CsS2V [C2/c] by PET-OMat-S (machine-learned potential) -> GH 6.09 GPa, VRH-averaged elastic modulus E 16.15 GPa, Poisson's ratio from the Hill-averaged bulk and shear moduli 0.326, longitudinal sound speed in the polycrystalline material 2.695 km s⁻¹, polycrystalline transverse sound velocity 1.369 km s⁻¹, Debye temperature from elastic constants 144.3 K
C2GaO6Rb [R-3] by SevenNet-0 (machine-learned potential) -> GH 23.64 GPa, VRH-averaged elastic modulus E 60.28 GPa, C11 124.1 GPa, C12 31.50 GPa, C13 24.33 GPa, C33 44.47 GPa
Al3As2InSb2 [Cm] by MACE-MPA-0 (machine-learned potential) -> GH 23.48 GPa, VRH-averaged elastic modulus E 61.32 GPa, Poisson's ratio from the Hill-averaged bulk and shear moduli 0.306, Vickers hardness (empirical model) 3.546 GPa, longitudinal sound speed in the polycrystalline material 4.367 km s⁻¹, polycrystalline transverse sound velocity 2.310 km s⁻¹
Ag2AsBa2P [P-6m2] by DFT (PBEsol) -> GH 34.26 GPa, VRH-averaged elastic modulus E 85.26 GPa, C11 121.2 GPa, C12 39.13 GPa, C13 31.29 GPa, C33 72.58 GPa